Computed values

When the (0001) surface of NiMn2GaO6 (space group P1) is calculated with r²SCAN, the surface energy per unit area is 1.2 J m⁻².

We ran r2SCAN+rVV10 on a (0 1 -1)-oriented surface of triclinic CsGe2Br5 (space group P1) and found that its surface energy per unit area is 0.2 J m⁻².

We ran r²SCAN on a (01-11)-oriented surface of trigonal Ag2CaS2 (space group P-3m1) and found that its surface energy per unit area is 0.4 J m⁻².

When a (0 1 0)-oriented surface of orthorhombic Ga8Ge (space group Fmmm) is calculated with r²SCAN, the surface energy per unit area is 0.4 J m⁻².

When a (1 1 1)-oriented surface of cubic W3Ni2Cs2O12 (space group P213) is calculated with r2SCAN+U, the surface energy per unit area is 0.6 J m⁻².

When a (3 1 3)-oriented surface of orthorhombic Nb2H3 (space group Fdd2) is calculated with r²SCAN, the surface energy per unit area is 1.1 J m⁻².

We ran r²SCAN on a (1 0 0)-oriented surface of monoclinic Nb3CsO8 (space group P21/m) and found that its surface energy per unit area is 0.1 J m⁻².

We ran r2SCAN+U on a (1 0 0)-oriented surface of cubic Cr4AlNaO8 (space group F-43m) and found that its surface energy per unit area is 1.1 J m⁻².

When the (112) surface of NaRhPdSb (space group P4/nmm) is calculated with GGA-PBEsol, the surface energy per unit area is 0.6 J m⁻².

When the (110) surface of Pd7Zn3 (space group P4/mmm) is calculated with DFT-LDA, the surface energy per unit area is 1.9 J m⁻².

When a (3 0 1)-oriented surface of tetragonal Mg12La (space group I4/mmm) is calculated with r²SCAN, the surface energy per unit area is 0.9 J m⁻².

When the (131) surface of Cr5C4N (space group Amm2) (no spin) is calculated with r²SCAN, the surface energy per unit area is 4.0 J m⁻².

We ran r2SCAN+rVV10 on a (1 1 0)-oriented surface of triclinic Ga2O2NCl5 (space group P-1) and found that its surface energy per unit area is 0.1 J m⁻².

We ran r²SCAN on a (21-30)-oriented surface of hexagonal Cr4C3N (space group P-6m2) (treated as non-magnetic) and found that its surface energy per unit area is 3.6 J m⁻².

When a (1 1 -2)-oriented surface of monoclinic CoCrB2O6 (space group P2/c) is calculated with r2SCAN+U, the surface energy per unit area is 1.1 J m⁻².

When a (10-14)-oriented surface of rhombohedral InBiTe2 (space group R-3m) is calculated with r2SCAN+rVV10, the surface energy per unit area is 0.4 J m⁻².

When a (0 1 0)-oriented surface of monoclinic Ga4In8Bi4O21 (space group Cm) is calculated with r²SCAN (remark: perhaps lowered by a distortion), the surface energy per unit area is 1.0 J m⁻².

When a (4 1 1)-oriented surface of tetragonal GaZnMg2 (space group I4/mcm) is calculated with r²SCAN, the surface energy per unit area is 0.8 J m⁻².

When a (0 1 0)-oriented surface of orthorhombic AuRb4Cs5O (space group Cmcm) is calculated with r²SCAN, the surface energy per unit area is 0.1 J m⁻².

When a (3 1 0)-oriented surface of orthorhombic AlBe4AsSe4 (space group Cmc21) is calculated with r²SCAN, the surface energy per unit area is 0.5 J m⁻².

When a (1 1 1)-oriented surface of monoclinic Bi2PbTe4 (space group C2/c) is calculated with r2SCAN+rVV10, the surface energy per unit area is 0.4 J m⁻².

When a (10-12)-oriented surface of trigonal TaSnInO6 (space group P321) is calculated with r²SCAN, the surface energy per unit area is 1.3 J m⁻².

We ran r²SCAN on a (11-21)-oriented surface of hexagonal InMg2 (space group P-62m) and found that its surface energy per unit area is 0.6 J m⁻².

We ran r²SCAN on a (1 0 0)-oriented surface of orthorhombic NbTaGdNaO7 (space group Imma) and found that its surface energy per unit area is 1.3 J m⁻².